Relaxed structures from a DFT study of O on Sb's site at the Sb core of the 30° Shockley partial in GaSb (F-43m)

They can include metastable forms and reference structures, such as a clean host or a free molecule. Learned potentials proposed many of the starting structures, and made any amorphous part.

The defect in the dipole's cell (Ga288OSb287, net moment 1 μB), relaxed in r2SCAN:
576
Lattice="23.1983 -21.2788 1.0439 21.9976 21.2788 -0.9209 0 0 17.3492" pbc="T T T"
Sb 13.518 10.172 -0.389
Ga 31.149 11.205 -0.305
Sb 18.587 6.603 -0.198
Sb 26.154 6.655 -0.163
Ga 21.1 7.491 -0.162
Ga 28.653 7.564 -0.22
Sb 21.08 10.151 -0.174
Sb 28.651 10.234 -0.221
Ga 16.043 11.05 -0.248
Ga 23.589 11.037 -0.166
Sb 16.071 13.716 -0.218
Ga 26.092 14.58 -0.151
Ga 18.634 3.938 -0.129
Ga 26.212 3.995 -0.107
Sb 23.591 13.695 -0.125
Ga 18.595 14.595 -0.14
Sb 26.142 17.233 -0.07
Ga 16.393 0.353 0.048
Ga 23.829 0.44 0.047
Sb 18.664 17.254 -0.049
Ga 21.19 18.151 -0.017
Sb 13.94 -0.652 0.126
Ga 29.061 -3.094 0.261
Sb 31.693 -7.506 0.431
Ga 11.683 -6.239 0.383
Sb 34.227 -3.876 0.433
Ga 34.211 -6.564 0.535
Sb 9.201 -7.392 0.648
Ga 6.643 -3.163 0.816
Ga 36.775 -3.033 0.931
Sb 6.657 -0.487 0.955
Ga 4.227 0.471 1.06
Sb 44.598 -0.46 1.19
Ga 42.122 0.447 1.251
Sb 4.578 3.111 1.309
Sb 36.934 -0.385 1.408
Ga 7.147 3.944 1.376
Sb 7.19 6.617 1.478
Ga 37.313 4.073 1.619
Sb 37.349 6.717 1.653
Ga 9.72 7.486 1.69
Sb 12.355 2.995 1.828
Sb 34.83 3.231 1.823
Ga 32.363 7.597 1.794
Sb 32.342 10.245 1.828
Ga 12.257 11.092 1.752
Ga 14.852 3.948 1.946
Sb 14.807 6.613 1.86
Sb 29.892 6.658 1.936
Sb 17.31 10.166 1.934
Sb 10.395 -0.803 2.036
Ga 29.949 3.997 2.002
Sb 22.371 6.619 2.014
Ga 17.323 7.503 1.954
Ga 24.874 7.504 2.005
Sb 24.846 10.156 1.996
Ga 19.826 11.047 1.992
Ga 27.345 11.042 1.953
Sb 19.841 13.708 2.033
Sb 27.336 13.686 1.994
Sb 32.519 -0.431 2.13
Sb 19.929 3.08 2.062
Sb 27.465 3.098 2.064
Ga 22.434 3.965 2.073
Ga 22.352 14.593 2.055
Sb 22.412 17.251 2.146
Ga 24.924 18.147 2.128
Sb 25.129 -0.451 2.205
Ga 12.733 0.376 2.244
Ga 20.077 0.431 2.23
Ga 27.622 0.441 2.164
Ga 22.769 -17.267 2.349
Ga 17.613 -3.108 2.319
Sb 17.58 -0.458 2.279
Sb 20.264 -18.166 2.381
Sb 22.835 -14.612 2.426
Ga 25.346 -13.729 2.439
Sb 20.325 -7.521 2.441
Ga 22.826 -6.64 2.428
Sb 15.084 -4.031 2.383
Sb 22.757 -3.986 2.358
Ga 25.263 -3.104 2.367
Ga 17.848 -13.699 2.487
Sb 17.851 -11.051 2.508
Sb 25.371 -11.07 2.467
Ga 20.35 -10.173 2.464
Ga 27.887 -10.192 2.516
Sb 27.879 -7.531 2.487
Ga 15.305 -6.661 2.531
Sb 30.351 -3.978 2.473
Ga 32.862 -3.05 2.529
Ga 12.803 -10.071 2.592
Sb 12.768 -7.373 2.59
Ga 30.394 -6.64 2.572
Ga 10.333 -3.434 2.586
Sb 32.944 -11.108 2.683
Sb 35.478 -7.505 2.739
Ga 34.809 0.716 2.658
Ga 7.821 -6.689 2.83
Ga 38.011 -6.654 2.984
Sb 7.8 -4.064 2.977
Ga 8.137 0.39 3.008
Sb 38.068 -3.99 3.073
Ga 40.618 -3.124 3.173
Sb 3.056 -0.463 3.232
Ga 0.582 0.452 3.293
Sb 40.888 -0.468 3.405
Ga 38.421 0.403 3.505
Sb 8.445 3.022 3.539
Sb 38.536 3.098 3.728
Ga 36.093 7.629 3.816
Ga 11.004 3.858 3.921
Sb 10.998 6.554 3.889
Sb 13.518 10.172 3.949
Ga 33.625 4.189 3.981
Sb 33.587 6.801 3.974
Ga 13.515 7.489 4.002
Ga 31.089 11.076 4.028
Sb 18.597 6.625 4.14
Ga 28.634 7.524 4.113
Sb 28.598 10.174 4.113
Ga 16.04 11.057 4.09
Sb 16.061 13.726 4.125
Sb 16.146 3.081 4.16
Sb 31.209 3.104 4.154
Ga 18.66 3.968 4.213
Ga 26.199 3.97 4.227
Sb 26.14 6.626 4.171
Ga 21.109 7.506 4.175
Sb 21.088 10.163 4.161
Ga 23.597 11.047 4.169
Sb 23.606 13.705 4.21
Ga 18.586 14.597 4.206
Ga 26.11 14.593 4.182
Ga 31.276 0.419 4.307
Sb 23.706 3.084 4.252
Sb 18.644 17.257 4.304
Sb 26.136 17.251 4.286
Ga 21.166 18.152 4.329
Sb 21.378 -0.453 4.385
Sb 28.806 -0.451 4.387
Ga 16.28 0.437 4.428
Ga 23.868 0.432 4.365
Sb 24.002 -18.163 4.511
Ga 26.526 -17.266 4.526
Sb 18.934 -3.989 4.496
Ga 21.447 -3.106 4.491
Sb 13.786 -0.492 4.542
Ga 19.022 -17.267 4.567
Sb 19.083 -14.61 4.636
Sb 26.598 -14.609 4.612
Ga 21.583 -13.723 4.602
Sb 21.599 -11.066 4.629
Ga 24.106 -10.184 4.63
Sb 24.087 -7.527 4.607
Ga 26.598 -6.652 4.638
Ga 19.064 -6.636 4.604
Sb 26.539 -3.995 4.557
Ga 13.956 -3.144 4.628
Ga 29.046 -3.097 4.603
Ga 29.127 -13.741 4.675
Sb 29.161 -11.072 4.697
Sb 14.083 -10.997 4.737
Ga 16.596 -10.174 4.684
Sb 16.577 -7.531 4.675
Ga 31.685 -10.184 4.823
Sb 31.7 -7.505 4.766
Sb 34.249 -3.878 4.768
Ga 11.545 -6.617 4.853
Ga 34.221 -6.566 4.868
Sb 11.475 -3.967 4.914
Sb 9.072 -7.559 4.979
Ga 6.635 -3.133 5.181
Ga 36.821 -3.075 5.249
Sb 6.914 -0.477 5.239
Ga 34.898 0.712 5.172
Ga 4.415 0.452 5.351
Sb 44.514 -0.458 5.562
Ga 42.035 0.45 5.638
Sb 4.595 3.109 5.637
Sb 37.181 -0.452 5.691
Ga 7.144 3.965 5.693
Sb 7.196 6.633 5.801
Ga 37.335 4.091 5.902
Sb 37.349 6.735 5.963
Ga 9.728 7.489 6.018
Sb 34.871 3.213 6.07
Ga 12.259 11.096 6.089
Sb 12.322 3.018 6.19
Sb 14.799 6.615 6.205
Ga 32.35 7.584 6.182
Sb 32.337 10.219 6.186
Ga 14.846 3.948 6.294
Ga 29.935 3.988 6.303
Sb 22.376 6.624 6.35
Sb 29.878 6.643 6.277
Ga 17.321 7.505 6.293
Ga 24.878 7.502 6.339
Sb 17.31 10.167 6.269
Sb 24.842 10.155 6.335
Ga 19.829 11.046 6.328
Ga 27.339 11.033 6.295
Sb 27.326 13.682 6.34
Sb 32.746 -0.371 6.409
Sb 19.946 3.09 6.399
Sb 27.452 3.088 6.404
Ga 22.446 3.97 6.412
Sb 19.848 13.705 6.367
Ga 22.359 14.593 6.389
Ga 20.118 0.441 6.532
Ga 27.568 0.434 6.546
Sb 22.406 17.251 6.482
Ga 24.908 18.159 6.472
Sb 17.64 -0.458 6.552
Sb 25.088 -0.459 6.569
Sb 20.247 -18.163 6.723
Ga 22.756 -17.265 6.69
Sb 22.733 -3.989 6.678
Ga 17.741 -3.111 6.696
Ga 25.243 -3.111 6.695
Sb 22.827 -14.608 6.765
Ga 17.853 -13.701 6.817
Ga 25.339 -13.719 6.778
Sb 17.849 -11.054 6.843
Sb 25.37 -11.061 6.803
Ga 20.347 -10.171 6.798
Sb 20.321 -7.518 6.777
Sb 27.888 -7.521 6.821
Ga 15.317 -6.665 6.846
Ga 22.822 -6.641 6.767
Sb 15.263 -4.016 6.766
Sb 30.373 -3.957 6.803
Ga 32.889 -3.01 6.849
Ga 12.563 0.413 6.762
Ga 27.89 -10.184 6.853
Sb 12.835 -7.578 6.945
Ga 30.407 -6.624 6.903
Sb 32.947 -11.107 7.018
Ga 12.845 -10.212 6.954
Sb 35.475 -7.501 7.081
Ga 7.818 -6.725 7.179
Ga 10.29 -3.255 7.205
Ga 38.005 -6.647 7.335
Sb 7.808 -4.088 7.314
Sb 38.053 -3.982 7.444
Ga 40.599 -3.109 7.531
Sb 3.108 -0.451 7.498
Ga 7.936 0.481 7.522
Ga 0.632 0.456 7.574
Sb 10.286 -0.663 7.778
Sb 40.765 -0.441 7.803
Ga 38.277 0.504 7.942
Sb 8.393 3.091 7.896
Sb 38.5 3.17 8.077
Sb 10.988 6.578 8.235
Ga 36.108 7.57 8.173
Ga 10.979 3.892 8.275
Ga 33.637 4.016 8.296
Sb 33.623 6.672 8.303
Ga 13.512 7.502 8.343
Sb 13.52 10.18 8.287
Ga 16.047 11.055 8.427
Ga 31.076 11.068 8.364
Sb 16.17 3.086 8.495
Sb 31.172 3.123 8.482
Ga 18.672 3.984 8.547
Sb 18.607 6.637 8.477
Sb 26.129 6.624 8.512
Ga 21.117 7.512 8.513
Ga 28.623 7.506 8.454
Sb 21.089 10.167 8.502
Sb 28.593 10.157 8.452
Ga 23.596 11.047 8.509
Sb 16.074 13.721 8.458
Ga 18.599 14.599 8.538
Ga 26.098 14.588 8.525
Ga 31.401 0.479 8.553
Sb 23.707 3.083 8.594
Ga 26.2 3.971 8.568
Sb 23.598 13.703 8.552
Sb 26.124 17.243 8.621
Sb 18.672 17.258 8.636
Sb 21.336 -0.452 8.74
Sb 28.907 -0.446 8.685
Ga 16.46 0.448 8.726
Ga 23.825 0.431 8.721
Ga 21.201 18.153 8.68
Sb 24.009 -18.16 8.84
Ga 21.493 -3.105 8.849
Sb 14.018 -0.485 8.819
Ga 19.017 -17.264 8.913
Ga 26.531 -17.263 8.855
Sb 26.601 -14.607 8.941
Ga 21.578 -13.721 8.942
Sb 24.095 -7.524 8.941
Ga 19.064 -6.644 8.948
Sb 19.003 -3.991 8.873
Sb 26.537 -3.989 8.887
Ga 14.035 -3.148 8.949
Ga 29.052 -3.097 8.93
Sb 19.075 -14.608 8.977
Ga 29.13 -13.741 9.008
Sb 21.599 -11.063 8.964
Sb 29.16 -11.073 9.033
Ga 16.595 -10.188 9.024
Ga 24.107 -10.181 8.968
Sb 16.572 -7.538 9.007
Ga 26.606 -6.647 8.973
Sb 14.097 -11.064 9.118
Sb 31.693 -7.505 9.104
Sb 34.227 -3.873 9.107
Ga 31.684 -10.185 9.158
Ga 11.607 -6.82 9.162
Ga 34.211 -6.562 9.208
Sb 11.632 -4.209 9.232
Sb 9.08 -7.581 9.32
Ga 6.608 -3.128 9.498
Ga 36.776 -3.029 9.605
Sb 6.653 -0.452 9.634
Ga 4.216 0.479 9.74
Sb 44.601 -0.457 9.87
Ga 42.123 0.448 9.928
Sb 4.566 3.121 9.985
Sb 36.935 -0.38 10.082
Ga 7.12 3.99 10.056
Sb 7.181 6.649 10.156
Ga 37.311 4.076 10.3
Sb 37.345 6.718 10.338
Ga 9.719 7.496 10.367
Ga 12.258 11.096 10.428
Sb 12.364 3.042 10.506
Sb 34.828 3.233 10.502
Sb 14.815 6.635 10.537
Ga 32.359 7.569 10.473
Sb 32.343 10.206 10.502
Ga 14.869 3.975 10.622
Sb 29.886 6.637 10.613
Ga 17.333 7.518 10.631
Sb 17.316 10.178 10.611
Ga 27.344 11.039 10.631
Sb 10.373 -0.669 10.701
Sb 19.942 3.091 10.739
Sb 27.46 3.088 10.74
Ga 29.945 3.982 10.679
Sb 22.375 6.625 10.691
Ga 24.877 7.505 10.683
Sb 24.846 10.159 10.673
Ga 19.834 11.056 10.669
Sb 19.848 13.715 10.71
Sb 27.341 13.69 10.671
Ga 22.361 14.599 10.735
Sb 32.518 -0.43 10.806
Ga 27.619 0.435 10.84
Ga 22.443 3.971 10.751
Sb 22.443 17.255 10.843
Ga 24.967 18.147 10.846
Sb 25.127 -0.456 10.881
Ga 12.745 0.436 10.939
Ga 20.094 0.442 10.91
Ga 22.767 -17.266 11.026
Sb 22.759 -3.988 11.034
Ga 17.764 -3.105 11.044
Ga 25.264 -3.109 11.042
Sb 17.609 -0.453 10.954
Sb 20.262 -18.164 11.056
Sb 22.832 -14.609 11.101
Ga 25.345 -13.727 11.116
Sb 25.368 -11.068 11.142
Ga 20.351 -10.177 11.138
Sb 20.334 -7.524 11.112
Ga 22.834 -6.642 11.103
Sb 15.293 -4.018 11.107
Sb 30.345 -3.979 11.145
Ga 17.847 -13.709 11.163
Sb 17.854 -11.062 11.181
Ga 27.886 -10.194 11.193
Sb 27.877 -7.532 11.162
Ga 15.323 -6.67 11.184
Ga 30.392 -6.64 11.246
Ga 32.857 -3.05 11.202
Ga 12.852 -10.225 11.323
Sb 12.845 -7.59 11.336
Ga 10.34 -3.252 11.341
Ga 34.808 0.717 11.335
Sb 32.944 -11.101 11.359
Sb 35.478 -7.501 11.414
Ga 7.838 -6.72 11.514
Sb 7.858 -4.078 11.602
Ga 38.011 -6.651 11.659
Sb 38.066 -3.988 11.749
Ga 8.12 0.452 11.688
Ga 40.616 -3.124 11.852
Sb 3.061 -0.46 11.918
Ga 0.584 0.452 11.974
Sb 40.888 -0.467 12.082
Ga 38.421 0.404 12.181
Sb 8.431 3.066 12.209
Sb 38.536 3.098 12.408
Ga 36.102 7.6 12.532
Ga 10.998 3.873 12.599
Sb 10.997 6.566 12.569
Sb 13.519 10.175 12.626
Ga 33.624 4.187 12.664
Sb 33.586 6.797 12.66
Ga 13.516 7.494 12.68
Ga 31.097 11.067 12.695
Sb 16.15 3.082 12.832
Sb 31.208 3.102 12.834
Sb 18.6 6.628 12.817
Sb 26.142 6.627 12.848
Ga 28.636 7.524 12.787
Sb 21.095 10.168 12.839
Sb 28.604 10.174 12.788
Ga 16.041 11.059 12.767
Ga 23.605 11.053 12.849
Sb 16.062 13.727 12.8
Sb 23.71 3.086 12.931
Ga 18.664 3.971 12.887
Ga 26.202 3.972 12.904
Ga 21.113 7.51 12.852
Sb 23.618 13.712 12.888
Ga 18.587 14.597 12.881
Ga 26.126 14.601 12.861
Ga 23.875 0.435 13.043
Ga 31.275 0.418 12.985
Sb 18.646 17.256 12.979
Sb 26.256 17.255 12.986
Ga 21.169 18.15 13.008
Sb 21.387 -0.453 13.065
Sb 28.805 -0.452 13.064
Ga 16.286 0.436 13.092
Sb 24.002 -18.162 13.188
Ga 19.022 -17.268 13.245
Ga 26.526 -17.266 13.209
Sb 19.002 -3.995 13.225
Sb 26.537 -3.996 13.236
Ga 21.496 -3.105 13.196
Sb 13.791 -0.497 13.213
Sb 19.082 -14.611 13.315
Sb 26.597 -14.609 13.291
Ga 21.583 -13.724 13.279
Sb 21.599 -11.066 13.306
Ga 24.106 -10.184 13.307
Sb 16.603 -7.547 13.327
Sb 24.088 -7.528 13.285
Ga 26.599 -6.653 13.316
Ga 19.087 -6.645 13.282
Ga 14.033 -3.15 13.261
Ga 29.045 -3.099 13.279
Ga 29.125 -13.739 13.365
Sb 29.159 -11.071 13.379
Ga 16.608 -10.188 13.361
Sb 31.698 -7.504 13.441
Sb 34.244 -3.878 13.441
Sb 14.105 -11.037 13.488
Ga 31.684 -10.183 13.5
Ga 11.573 -6.662 13.483
Ga 34.219 -6.565 13.543
Sb 11.567 -4.008 13.563
Sb 9.088 -7.568 13.664
Ga 34.896 0.709 13.849
Ga 6.811 -3.158 13.88
Ga 36.815 -3.076 13.922
Sb 6.936 -0.49 13.905
Ga 4.429 0.441 14.036
Sb 44.513 -0.46 14.24
Ga 42.034 0.45 14.315
Sb 4.606 3.1 14.314
Sb 37.179 -0.455 14.366
Ga 7.155 3.948 14.393
Sb 7.199 6.619 14.49
Ga 37.34 4.078 14.592
Sb 37.359 6.719 14.667
Ga 9.726 7.489 14.699
Sb 34.873 3.209 14.75
Ga 12.257 11.095 14.765
Sb 12.313 2.995 14.86
Sb 14.795 6.6 14.88
Ga 32.354 7.605 14.864
Sb 17.308 10.16 14.944
Sb 32.342 10.249 14.869
Ga 14.835 3.928 14.965
Ga 29.938 3.999 14.981
Sb 22.378 6.624 15.027
Sb 29.884 6.659 14.954
Ga 17.315 7.495 14.969
Ga 24.881 7.507 15.016
Sb 24.852 10.159 15.012
Ga 19.826 11.041 15.003
Ga 27.352 11.039 14.973
Sb 19.847 13.701 15.041
Sb 27.334 13.685 15.018
Sb 32.745 -0.373 15.086
Sb 19.942 3.087 15.075
Sb 27.457 3.096 15.081
Ga 22.444 3.971 15.089
Ga 22.359 14.591 15.062
Sb 22.427 17.248 15.148
Ga 24.939 18.148 15.13
Sb 17.635 -0.462 15.223
Sb 25.094 -0.455 15.248
Ga 20.117 0.44 15.208
Ga 27.572 0.44 15.223
Sb 20.249 -18.163 15.4
Ga 22.758 -17.266 15.368
Sb 22.828 -14.609 15.442
Ga 22.827 -6.642 15.448
Sb 15.256 -4.037 15.429
Sb 22.754 -3.988 15.381
Ga 17.739 -3.107 15.39
Ga 25.259 -3.108 15.385
Ga 12.555 0.387 15.441
Ga 17.855 -13.699 15.499
Ga 25.34 -13.72 15.457
Sb 17.855 -11.051 15.527
Sb 25.371 -11.062 15.481
Ga 20.353 -10.174 15.48
Ga 27.89 -10.184 15.534
Sb 20.326 -7.521 15.463
Sb 27.888 -7.521 15.5
Ga 15.342 -6.676 15.482
Sb 30.373 -3.957 15.479
Ga 32.888 -3.011 15.525
Sb 12.835 -7.482 15.644
Ga 30.407 -6.624 15.58
Sb 32.945 -11.107 15.695
Ga 12.832 -10.146 15.666
Sb 35.473 -7.502 15.756
Ga 7.825 -6.73 15.866
Ga 38.003 -6.649 16.01
Sb 8.016 -4.111 16.055
Sb 38.047 -3.983 16.115
Ga 10.649 -3.47 16.057
Ga 40.592 -3.113 16.2
Sb 3.112 -0.46 16.173
Ga 7.99 0.376 16.196
Ga 0.636 0.453 16.248
Sb 10.352 -0.817 16.483
Sb 40.765 -0.447 16.476
Ga 38.278 0.493 16.618
Sb 8.427 3.014 16.569
Sb 38.508 3.155 16.758
Sb 10.988 6.564 16.91
Ga 36.102 7.596 16.855
Ga 10.987 3.874 16.952
Ga 33.64 4.024 16.971
Sb 33.624 6.684 16.98
Ga 13.509 7.491 17.017
Ga 31.404 0.484 17.229
Sb 16.124 3.015 17.168
Sb 31.175 3.13 17.158
O 11.947 -4.309 17.251
Sb 23.716 3.096 17.269
Sb 21.337 -0.447 17.415
Sb 28.911 -0.443 17.361
Sb 24.016 -18.163 17.515
Ga 26.539 -17.272 17.53
Ga 13.689 -3.401 17.494
Ga 21.48 -3.099 17.536
Ga 19.019 -17.264 17.59
Sb 26.604 -14.614 17.617
Ga 21.581 -13.722 17.619
Sb 21.603 -11.065 17.644
Ga 24.109 -10.181 17.646
Sb 24.096 -7.524 17.622
Ga 19.053 -6.644 17.626
Sb 18.979 -3.989 17.565
Sb 26.549 -3.986 17.571
Sb 19.079 -14.607 17.655
Ga 29.134 -13.751 17.691
Sb 29.162 -11.08 17.712
Ga 16.595 -10.168 17.702
Sb 16.556 -7.52 17.686
Ga 26.607 -6.644 17.651
Sb 14.09 -11.025 17.806
Ga 31.684 -10.187 17.835
